* Ba2Sr2CaTi5O15 in Pm: HSE06 hybrid DFT volume 12.2 Å³/atom
* Mg1 Sb2 Te4 in R-3m, No. 166: r²SCAN+rVV10 lattice thermal conductivity along a at 300 K by the Boltzmann equation in r2SCAN 1.91 W/(m K), lattice thermal conductivity along b at 300 K by the Boltzmann equation in r2SCAN 1.91 W/(m K), lattice thermal conductivity along c at 300 K by the Boltzmann equation in r2SCAN 0.64 W/(m K), free path beyond which half of the heat is carried at 300 K by the Boltzmann equation in r2SCAN 12.4 nm, mean lattice thermal conductivity with one isotope of each element at 300 K by the Boltzmann equation in r2SCAN 1.49 W/(m K), share of the heat-carrying phonons' scattering that is by four-phonon collisions at 300 K by the Boltzmann equation in r2SCAN 9.4 %
* Cu2 Hg1 S3 Si1 Te1 in Cm, No. 8: HSE06 hybrid DFT formation energy -0.42 eV/atom
* Hf8C3N2 in R-3m: r2SCAN meta-GGA calculated band gap 0.00 eV
* Y6Tl2C in Fm-3m: r2SCAN meta-GGA density 6.74 g/cm³, energy above competing phases 34 meV/atom, cohesive energy 4.52 eV/atom, states at Fermi level 0.52 per eV per atom
* Ba3 S7 Th1 in Imm2, No. 44, (110) face: r²SCAN+rVV10 surface energy 0.68 J/m2
* Mo1 Ta7 in Cmmm, No. 65: r²SCAN+rVV10 volume 17.6 Å³/atom
* Cr1 O3 Rb2 in C2/c, No. 15: Meep, on r²SCAN with the gap of HSE06 wire-grid extinction ratio at 365 nm 0.1 dB, wire-grid transmittance at 365 nm 96 %
* HgZnTe2 in I-42d: r²SCAN+rVV10 bulk modulus 48 GPa
* Nb1 O4 Rb1 Tl2 in Imm2, No. 44: HSE06 hybrid DFT calculated band gap 3.83 eV
* Fe1 Nb1 Te3 in P2_1/m, No. 11, (100) face: r²SCAN+rVV10 work function 4.80 eV
* ThCr2Si2-type SmCo2P2: r2SCAN meta-GGA (remark: 4f moments left out; the magnetic order is undecided) largest atomic moment 0.88 μB, magnetisation 0.27 T, size of the spin polarisation at Fermi level 2 %, lead of parallel spins over the best other order 0.0 meV per magnetic atom
* B1 S3 Sc4 in Cmmm, No. 65: r2SCAN meta-GGA product of λ and the phonons' mean square energy in r2SCAN, with any correction for spin-orbit coupling 278 meV², logarithmic mean energy of the phonons that couple in r2SCAN, with any correction for spin-orbit coupling 29.8 meV
* Bi2 Pt3 Se2 in C2/m, No. 12: r2SCAN meta-GGA density 11.92 g/cm³, energy above competing phases 26 meV/atom, cohesive energy 4.14 eV/atom, states at Fermi level 0.27 per eV per atom
* Ruddlesden–Popper Sr3Ti2O7 in I4/mmm, (001) surface: r2SCAN meta-GGA surface energy 0.73 J/m2
* Ni1 Sn1 Zn1 in F-43m, No. 216: r²SCAN+rVV10 density 8.03 g/cm³, energy above competing phases 43 meV/atom, cohesive energy 3.53 eV/atom, states at Fermi level 0.41 per eV per atom
* Fe3 Pd4 in I4/mmm, No. 139: DFT (PBEsol) phonon-limited resistivity at 300 K along the best direction 2.70 μΩ cm, mean spin polarisation of a current that phonons alone scatter 89 %, size of the mean spin polarisation of a current that phonons alone scatter 89 %, largest spin polarisation along any direction of a current that phonons alone scatter 94 %
* N2 Ti3 in R-3c, No. 167: r2SCAN meta-GGA density 5.12 g/cm³, energy above competing phases 56 meV/atom, cohesive energy 6.34 eV/atom, states at Fermi level 0.39 per eV per atom
* Ag1 In1 Mg2 S4 in Cm, No. 8, temperature: 300, mass of: Mg, mass: 112.0: Boltzmann equation in r²SCAN+rVV10, with Mg's mass set to 112 share of the lattice thermal conductivity that is tunnelling between modes at 300 K by the Boltzmann equation in r2SCAN, with one element's mass changed 8.93 %, share of the heat-carrying phonons' scattering that is by four-phonon collisions at 300 K by the Boltzmann equation in r2SCAN, with one element's mass changed 32.5 %, free path beyond which half of the heat is carried at 300 K by the Boltzmann equation in r2SCAN, with one element's mass changed 6.1 nm, lattice thermal conductivity along a at 300 K by the Boltzmann equation in r2SCAN, with one element's mass changed 1.02 W/(m K), lattice thermal conductivity along b at 300 K by the Boltzmann equation in r2SCAN, with one element's mass changed 1.73 W/(m K), lattice thermal conductivity along c at 300 K by the Boltzmann equation in r2SCAN, with one element's mass changed 1.05 W/(m K)
* Ag1 As1 Cu2 Te4 in I-4, No. 82, temperature: 300: Boltzmann equation in r²SCAN+rVV10 mean width of the phonons, as a share of their frequency, in r2SCAN with dispersion forces at 300 K 2.5 %, share of the lattice thermal conductivity that is tunnelling between modes at 300 K by the Boltzmann equation in r2SCAN 4.15 %
* C3 Nb2 Ti1 in C2/m, No. 12, (10-1) face: r2SCAN meta-GGA work function 3.63 eV
* K2 O3 S1 in P-3m1, No. 164: r2SCAN meta-GGA bulk modulus 34 GPa
* Ga4 O9 Sr3 in P-1, No. 2: r²SCAN's bands fitted to HSE06's (with spin-orbit coupling) band gap of the bands used, in HSE06 with spin-orbit coupling 4.64 eV
* Li3BN2 in P42/mnm: HSE06 hybrid DFT calculated band gap 4.65 eV